With ωB97M-V//ωB97X-D3(BJ), we obtain for gaseous SnH2F (name: fluorodihydridotin) a contribution of tin 5p atomic orbitals to the molecular orbital holding the excess electron in the relaxed anion of 54 %, a contribution of tin 5s atomic orbitals to the molecular orbital holding the excess electron in the relaxed anion of 22 %, a contribution of hydrogen 1s atomic orbitals to the molecular orbital holding the excess electron in the relaxed anion of 16 %, a contribution of fluorine 2p atomic orbitals to the molecular orbital holding the excess electron in the relaxed anion of 6 % and an RMS orbital radius of the additional electron in the relaxed negative ion of 1.9 Å.
Calculations on gaseous SnMe2(NMe2) (name: (dimethylamido)dimethyltin) with ωB97M-V//ωB97X-D3(BJ) yield a contribution of tin 5p atomic orbitals to the molecular orbital holding the excess electron in the relaxed anion of 52 %, a contribution of tin 5s atomic orbitals to the molecular orbital holding the excess electron in the relaxed anion of 23 %, a contribution of carbon 2p atomic orbitals to the molecular orbital holding the excess electron in the relaxed anion of 14 %, a contribution of hydrogen 1s atomic orbitals to the molecular orbital holding the excess electron in the relaxed anion of 5 % and an RMS orbital radius of the additional electron in the relaxed negative ion of 2.0 Å.
With ωB97M-V//ωB97X-D3(BJ), we obtain for gaseous SnCl (name: tin monochloride) a contribution of tin 5p atomic orbitals to the molecular orbital holding the excess electron in the relaxed anion of 94 %, a contribution of chlorine 3p atomic orbitals to the molecular orbital holding the excess electron in the relaxed anion of 5 % and an RMS orbital radius of the additional electron in the relaxed negative ion of 2.1 Å.
With ωB97M-V//ωB97X-D3(BJ), we obtain for gaseous SnMe3 (name: trimethyltin) a contribution of tin 5p atomic orbitals to the molecular orbital holding the excess electron in the relaxed anion of 53 %, a contribution of tin 5s atomic orbitals to the molecular orbital holding the excess electron in the relaxed anion of 22 %, a contribution of carbon 2p atomic orbitals to the molecular orbital holding the excess electron in the relaxed anion of 13 %, a contribution of hydrogen 1s atomic orbitals to the molecular orbital holding the excess electron in the relaxed anion of 6 % and an RMS orbital radius of the additional electron in the relaxed negative ion of 2.1 Å.
With ωB97M-V//ωB97X-D3(BJ), we obtain for gaseous SnH2(NH2)2 (name: diamidodihydridotin) (remark: the ion is at best metastable) a contribution of tin 5p atomic orbitals to the molecular orbital holding the excess electron in the relaxed anion of 41 %, a contribution of nitrogen 2p atomic orbitals to the molecular orbital holding the excess electron in the relaxed anion of 20 %, a contribution of tin 5s atomic orbitals to the molecular orbital holding the excess electron in the relaxed anion of 16 %, a contribution of hydrogen 1s atomic orbitals to the molecular orbital holding the excess electron in the relaxed anion of 16 %, a share of the attached electron's orbital in the relaxed anion not accounted for by the isolated atoms' occupied shells of 6 % and an RMS orbital radius of the additional electron in the relaxed negative ion of 2.3 Å.
Calculations on gaseous SnMe2(OMe) (name: methoxodimethyltin) with ωB97M-V//ωB97X-D3(BJ) yield a contribution of tin 5p atomic orbitals to the molecular orbital holding the excess electron in the relaxed anion of 49 %, a contribution of tin 5s atomic orbitals to the molecular orbital holding the excess electron in the relaxed anion of 24 %, a contribution of carbon 2p atomic orbitals to the molecular orbital holding the excess electron in the relaxed anion of 17 %, a contribution of hydrogen 1s atomic orbitals to the molecular orbital holding the excess electron in the relaxed anion of 5 % and an RMS orbital radius of the additional electron in the relaxed negative ion of 2.0 Å.
With ωB97M-V//ωB97X-D3(BJ), we obtain for gaseous SnMe3(OH) (name: hydroxotrimethyltin) (remark: the ion is at best metastable) a contribution of tin 5p atomic orbitals to the molecular orbital holding the excess electron in the relaxed anion of 39 %, a contribution of tin 5s atomic orbitals to the molecular orbital holding the excess electron in the relaxed anion of 18 %, a contribution of oxygen 2p atomic orbitals to the molecular orbital holding the excess electron in the relaxed anion of 12 %, a contribution of carbon 2p atomic orbitals to the molecular orbital holding the excess electron in the relaxed anion of 11 %, a contribution of hydrogen 1s atomic orbitals to the molecular orbital holding the excess electron in the relaxed anion of 6 % and a contribution of carbon 2s atomic orbitals to the molecular orbital holding the excess electron in the relaxed anion of 4 %.
Calculations on gaseous Sn(OtBu) (name: (tert-butoxo)tin) with ωB97M-V//ωB97X-D3(BJ) yield a contribution of tin 5p atomic orbitals to the molecular orbital holding the excess electron in the relaxed anion of 92 %, a contribution of oxygen 2p atomic orbitals to the molecular orbital holding the excess electron in the relaxed anion of 6 % and an RMS orbital radius of the additional electron in the relaxed negative ion of 2.2 Å.
Calculations on gaseous SnCl(NH2) (name: amidochlorotin) with ωB97M-V//ωB97X-D3(BJ) yield a contribution of tin 5p atomic orbitals to the molecular orbital holding the excess electron in the relaxed anion of 93 %, a contribution of chlorine 3p atomic orbitals to the molecular orbital holding the excess electron in the relaxed anion of 5 % and an RMS orbital radius of the additional electron in the relaxed negative ion of 2.1 Å.
With ωB97M-V//ωB97X-D3(BJ), we obtain for gaseous Sn(tBu)(NMe2)2 (name: (tert-butyl)bis(dimethylamido)tin) a contribution of tin 5p atomic orbitals to the molecular orbital holding the excess electron in the relaxed anion of 39 %, a contribution of nitrogen 2p atomic orbitals to the molecular orbital holding the excess electron in the relaxed anion of 18 %, a contribution of carbon 2p atomic orbitals to the molecular orbital holding the excess electron in the relaxed anion of 16 %, a contribution of tin 5s atomic orbitals to the molecular orbital holding the excess electron in the relaxed anion of 15 %, a contribution of hydrogen 1s atomic orbitals to the molecular orbital holding the excess electron in the relaxed anion of 7 % and an RMS orbital radius of the additional electron in the relaxed negative ion of 2.3 Å.
Calculations on gaseous SnH2(OMe) (name: dihydrido(methoxo)tin) with ωB97M-V//ωB97X-D3(BJ) yield a contribution of tin 5p atomic orbitals to the molecular orbital holding the excess electron in the relaxed anion of 60 %, a contribution of tin 5s atomic orbitals to the molecular orbital holding the excess electron in the relaxed anion of 22 %, a contribution of hydrogen 1s atomic orbitals to the molecular orbital holding the excess electron in the relaxed anion of 15 % and an RMS orbital radius of the additional electron in the relaxed negative ion of 1.9 Å.
Calculations on gaseous SnHEt (name: ethylhydridotin) with ωB97M-V//ωB97X-D3(BJ) yield a contribution of tin 5p atomic orbitals to the molecular orbital holding the excess electron in the relaxed anion of 98 % and an RMS orbital radius of the additional electron in the relaxed negative ion of 2.2 Å.